Calculated properties

r2SCAN+rVV10 shifted to the HSE06 gap gives C₄H₉N₃O₆ in P1 an E_onset (direct absorption, α = 1/μm) of 5.92 eV, a calculated absorption onset relative to the band gap of 0.36 eV, an E_onset (direct absorption, α = 10/μm) of 6.93 eV, an absorption coefficient at 589 nm from direct transitions of 0.00 per μm and an ideal PCE at 0.5 μm absorber thickness (direct transitions only) of 0.0 %.

r2SCAN+rVV10 predicts that La4Bi2SbN2 in C2/m has a bulk modulus of 50 GPa.

r2SCAN+rVV10 gives InBiS₂ in P2 an In 5p PDOS per atom integrated over occupied states of 1.6, a S 3p PDOS per atom integrated over occupied states of 4.7 and a S 3p-band center vs. E_F (occupied states) of -3.12 eV.

r2SCAN+rVV10 gives AuLaTe in P4/nmm a real part of the dielectric function at 633 nm of 11 and an optical dielectric constant (imaginary part, 633 nm) of 13.